Calculated properties

| Formula | Space group | System | Theory | Result |
|---|---|---|---|---|
| CdSiPAs | Cc | (010) surface, 8.1 Å film | DFT (r2SCAN) | ionisation energy 5.36 eV |
| RhAuIn4(101) surface | P4/mmm | 11.1 Å film | BLYP | workfunction 3.54 eV |
| InTaOBr4 | C2 | - | HSEsol+SOC | calculated band gap 1.45 eV |
| V6MnCo | P4/mmm | Ni dopant on a Co site, 1 in 4 | DFT (r2SCAN) | substitution energy E_sub 0.17 eV |
| Sc2Cu2Bi(101) surface | P4/mbm | 5.0 Å film | DFT (PBEsol) | average DOS within approximately ±0.2 eV of the Fermi level 0.970 states/eV per atom |
| Fe4Pt5Ni | P4/mmm | Zn dopant on a Fe site (site 2 of 2), 25% Zn | DFT (LDA) | average DOS within approximately ±0.4 eV of the Fermi level 1.806 states/eV per atom; total magnetization of the cell 0.078 μ_B; maximum local spin moment 0.065 μ_B |
| Ag2Cu3In | P3m1 | Mg dopant on an Ag site (site 3 of 4), 1 in 16 | PET-OMat-S (machine-learned potential) | substitution energy E_sub -0.62 eV |
| ordered Sn0.25Ge0.75S0.5Se0.5 | R3m | neutral Ge-site vacancy (site 2 of 3), 32-atom cell | hybrid DFT (HSE06) | calculated electronic gap between occupied and empty levels 0.000 eV |
| HfVO4(001) surface | P21/c | 14.6 Å film | hybrid DFT (HSE06) | maximum local spin moment 1.645 μ_B |
| beta-Y2Si2O7 | C2/m | Li substituting for Si, 1 in 6 | DFT (r2SCAN) | total magnetization of the cell 3 μ_B; maximum local spin moment 0.757 μ_B |
| CaRuNiGa2(100) surface | I-4m2 | 8.3 Å film | DFT (PBEsol) | workfunction 3.99 eV |
| Hg2PCl2 | C2/m | Al substituting for Hg (next to 1 Cl and 1 P), 1 in 12 | PET-OMat-S (machine-learned potential) | substitution energy E_sub -2.77 eV |